First-principles data

formula & symmetry & case & functional & remark & result & measured \\
\hline
InSn2Te & P-3m1 & - & DFT (r2SCAN) & - & formation energy -0.2 eV per atom & - \\
FeNi2Si3 & Pnma & - & DFT (r2SCAN) & - & magnetic moment 0.0 μB per atom & - \\
FeNi3 & P63/mmc & - & r²SCAN with spin-orbit coupling in second variation & - & orbital moment of the most magnetic atom in r2SCAN 0.045 μB & - \\
BaIrTe3 & P4/nmm & - & DFT (r2SCAN) & - & formation energy -0.7 eV per atom & - \\
GdIn2O4 & R3m & - & DFT (r2SCAN) & - & density 7.06 g/cm³; energy above competing phases 60 meV/atom; cohesive energy 5.26 eV/atom & - \\
LaSc3Si3 & P6_3/mmc & - & DFT (r2SCAN) & - & volume 22 Å³ per atom & - \\
NaCa2YFe2Nb2O12 & Cc & - & hybrid DFT (HSE06) & - & mean altermagnetic splitting in HSE06 0.053 eV & - \\
Cu2NbO3 & P4/nmm & - & DFT (r2SCAN) & - & magnetic moment 0.0 μB per atom & - \\
MgScVS4 & P4122 & - & r²SCAN+rVV10 & - & density 2.92 g/cm³; cohesive energy 5.01 eV/atom & - \\
barium selenide & Pm-3m & - & r²SCAN+rVV10 & - & bulk modulus 45 GPa & BaSe (Fm-3m): bulk modulus 39.6 GPa (298 K, isothermal) \\
Al4TiO8 & R-3m & (01-12) surface & DFT (r2SCAN) & perhaps lowered by a distortion & surface energy 0.8 J/m² & - \\
MnCoAl2 & P4/mmm & - & DFT (r2SCAN) & - & shear modulus 101 GPa; Young's modulus 235 GPa & - \\